Computed values

According to rev-vdW-DF2, Ni(NO)(a) → Ni(a) + NO(a) on the NiAl(110) surface terminated by both Al and Ni (remark: this method puts whole depositions too far uphill) has a reaction energy at infinite separation of the adsorbed species of 0.27 eV.